Calculated properties

When V₃InO₈ [C2] is calculated with r²SCAN+U, the volume is 12.7 Å³ per atom.
We ran r²SCAN+rVV10 on Au₂CSe [P1] and found that its volume is 18.2 Å³ per atom.